{"compound": "Ti2Pd2Ag", "system": "(100) thin film, around 15 Å in thickness, indices relative to the ordered structure's axes, outermost Pd exchanged for Au", "method": "HISS", "net spin moment [μB per atom]": 0.5}
{"compound": "trigonal CoNi", "space_group": "No. 164", "system": "(10-11) face, 4.1 Å thick", "method": "hybrid DFT (HSE06)", "remark": "doubtful: the cells may be in different spin or electronic states, so their differences needn't come from the stated change", "net spin moment [μB per atom]": 1.4}
{"compound": "trigonal Fe2Ni7", "space_group": "No. 162", "system": "(0001) face, 18.1 Å thick", "method": "WC", "net spin moment [μB per atom]": 1.1}
{"compound": "tetragonal CaMnSb2", "space_group": "No. 129", "system": "(101) face, 4.0 Å thick", "method": "TM", "remark": "not the ground state", "net spin moment [μB per atom]": 0.9}
{"compound": "hexagonal GdPdTl", "space_group": "No. 189", "method": "hybrid DFT (HSE06)", "net spin moment [μB per atom]": 2.5}
{"compound": "B2 zirconium cobalt", "method": "PBEsol+SOC", "remark": "not the ground state", "net spin moment [μB per atom]": 0.3}
{"compound": "CoPt5", "space_group": "P-62m", "system": "(10-10) surface, 8.2 Å film", "method": "hybrid DFT (HSE06)", "net spin moment [μB per atom]": 0.9}
{"compound": "orthorhombic Rh2Ni", "space_group": "No. 59", "system": "(001) face, 15.5 Å thick", "method": "DFT (PBEsol)", "net spin moment [μB per atom]": 0.3}